DFT results

Crystal, Space group, Theory, Calculated energy band gap [eV]
trigonal Mg2SSe, P3m1, HSE06@PBE, 3.58